Simulation summary

Calculations on a (10-11)-oriented surface of calcium magnesium antimonide (CaMg2Sb2) in P-3m1 (slab thickness = 7.1 Å) with PBE+D3 yield an E_vac − E_VBM of 4.87 eV. With revTPSS, we obtain for a (11-20)-oriented surface of CuPt-ordered GaInAs2 (slab thickness = 8.3 Å) an E_vac − E_VBM of 4.97 eV. With DFT-PBEsol, we obtain for a (100)-oriented surface of FeSr2O3Cl in P4/nmm (slab thickness = 3.9 Å) (remark: not the ground state) an E_vac − E_VBM of 4.48 eV. Calculations on a sheet of PbSe in Cmcm (3 layers) with DFT (LDA) yield an E_vac − E_VBM of 4.74 eV. With HSE06@PBE, we obtain for an ultrathin sheet of indium gallium selenide (In2GaSe3) in P1 (2-layer stack) an E_vac − E_VBM of 5.97 eV. Calculations on a (100)-oriented surface of orthorhombic barium hydride (slab thickness = 16.6 Å) with SCAN yield an E_vac − E_VBM of 4.98 eV. With DFT-PBE, we obtain for a (11-20)-oriented surface of 2H-copper scandium oxide (slab thickness = 8.0 Å) an E_vac − E_VBM of 4.19 eV. With DFT (LDA), we obtain for an ultrathin sheet of BiSbTe3 an E_vac − E_VBM of 5.45 eV. Calculations on a (100)-oriented surface of Cd3STe2 in I-4m2 (slab thickness = 6.8 Å) with DFT-PBEsol yield an E_vac − E_VBM of 5.33 eV. Calculations on a (11-20)-oriented surface of Ge2SiC in P3m1 (slab thickness = 8.8 Å) with r2SCAN+rVV10 yield an E_vac − E_VBM of 4.71 eV. Calculations on a sheet of Ni2Cl3Br in C2/m (2 layers) with rev-vdW-DF2 yield an E_vac − E_VBM of 6.35 eV. With DFT-PBE, we obtain for a (110)-oriented surface of chalcopyrite copper gallium diselenide in I-42d (slab thickness = 4.0 Å) an E_vac − E_VBM of 5.55 eV. With optB88-vdW, we obtain for a sheet of WMoS4 in Pm (2 layers) (remark: doubtful) an E_vac − E_VBM of 5.64 eV. Calculations on the (100) surface of RbGaF4 in I-4m2 (7.4 Å film) with DFT (LDA) yield an E_vac − E_VBM of 8.97 eV. Calculations on an ultrathin sheet of MoSSe in P-3m1 (1-layer) with PBE0@PBE (remark: doubtful) yield an E_vac − E_VBM of 6.60 eV. With DFT-PBEsol, we obtain for a (001)-oriented surface of beryllium oxide in P42/mnm (slab thickness = 8.1 Å) an E_vac − E_VBM of 7.04 eV.